Simulation summary

crystal  space group  theory  remark  energy of formation [eV per atom]
tantalum diphosphide  P6/mmm  HSE06 hybrid DFT  doubtful: it includes the strain energy of another functional's geometry  0.30